Calculated properties

| formula | space group | system | method | remark | result |
|---|---|---|---|---|---|
| hexagonal Sc4B2SbTe | No. 187 | - | PBEsol | - | density 4.944 g/cm³; mean distance to the nearest neighbour 2.570 Å; lattice constant a 3.520 Å; lattice constant c 14.11 Å; mean distance from the B site to its 6 nearest neighbours 2.429 Å |
| tetragonal Y3RhZn2 | No. 123 | - | PBEsol | - | density of states within about 0.2 eV of the Fermi level 0.736 states/eV per atom |
| orthorhombic Pb3ZnSTe3 | No. 38 | - | PET-OMAD-S (machine-learned potential) | - | bulk modulus 34 GPa |
| monoclinic AlIn3NP3 | No. 8 | strained +2.4% in shear between [100] and [010] | GFN1-xTB (tight binding) | - | lowest optical phonon at the zone centre (negative if imaginary) 44.41 cm⁻¹ |
| cubic Mg6HfO8 | No. 225 | - | HSE06 | - | bulk modulus 137 GPa |
| SnGe | F-43m | -0.75% biaxial strain in the (110) plane | HSE06 | - | density of states within about 0.2 eV of the Fermi level 0.004 states/eV per atom |
| hexagonal HfZrMoN3 | No. 186 | - | PBEsol | doubtful | resistivity from phonons at 300 K (in the basal plane) 110.5 μΩ cm; resistivity from phonons at 300 K (along c) 247.6 μΩ cm; electron-phonon coupling constant λ 1.320; electrons' mean free path at 300 K 1.381 nm |
| Y4Te3Se2S2 | C2 | - | MACE-MPA-0 (machine-learned potential) | doubtful: the cell and its end members may not have kept one structure | energy of mixing from Y4Te3S4 and Y4Te3Se4 in the C2/m structure 14.17 meV/atom |